formula	symmetry	experiment	method	mean linear thermal expansion coefficient at room temperature (full QHA, PBEsol) [10⁻⁶/K]	absolute ratio of negative- to positive-Grüneisen mode contributions to thermal expansion at room temperature (PBEsol) [%]
hafnium tin carbide MAX phase	P6₃/mmc, No. 194	linear thermal expansion coefficient 8.1 10⁻⁶/K (211 MAX phase, polycrystal, dilatometry)	DFT (PBEsol)	7.5	0.00